Computed values

| formula | symmetry | system | method | typical spacing from one carbon atom to the closest other carbon atom [angstrom] | typical d_NN(C→N) [angstrom] | typical d_NN(C→Ta) [angstrom] | typical spacing from one nitrogen atom to the closest other nitrogen atom [angstrom] | typical d_NN(N→Ta) [angstrom] | typical spacing from one tantalum atom to the closest other tantalum atom [angstrom] |
|---|---|---|---|---|---|---|---|---|---|
| tantalum(III) nitride | P-6m2 | C randomly substituted for N, defect-to-lattice-site ratio 11.8:100, corresponding to 24% of the nitrogen positions | GGA-PBEsol | 2.92 | 2.87 | 2.21 | 2.86 | 2.21 | 2.86 |